DFT results

When the Hf2CS2(0001) surface (P-3m1, No. 164) (slab: large) is calculated with DFT (r2SCAN), the r²SCAN adsorption energy of Cl is 1.22 eV. We ran DFT (r2SCAN) on the Ni3Cu2Al4Ge2(0001) surface (P-3m1, No. 164) (slab: large) and found that its r²SCAN adsorption energy of Cl is 0.02 eV.